Q: What does HSE06-D3(BJ)//r²SCAN+rVV10 give for the reaction [C2H3O2]* + Ru(EtCp)2 → EtCp* + [C2H3O2]Ru(EtCp) (Ru(EtCp)2 = bis(ethylcyclopentadienyl)ruthenium) at a full inhibitor layer of acetic acid (bound by AcOH + OH* → C2H3O2* + H2O; 0.7 per nm²) on methylated a-SiO$_2$ (SiOCH model) with 2.8 Si-CH$_3$ and 1.4 OH per nm² (1.45 nm² surface unit cell) (remark: not checked against measurements; a higher saddle may lie on the way; from a constrained structure, not a true saddle; one patch of a glass that a learned potential made; the slab may have a lower form)?
A: The transition-state energy (relative to the separated reactants) is 2.52 eV and the activation barrier (from the adsorbed state) is 3.32 eV.